First-principles data

Compound  Case  Theory  Remark  Ce dopant segregation energy referenced to the mid-film position, negative for favorable segregation [eV per Ce]
slab model of the orthorhombic Pca21 ZrO2 (100) surface (free-standing, 6 cation layers)  polar axis c, 1×2 cell, bare, 1 Ce for Zr per 51 Å² cell, dopants in the outermost cation layer  r²SCAN+rVV10  this method missed its lab check; the doped film is only metastable with the dopants in the middle  -0.704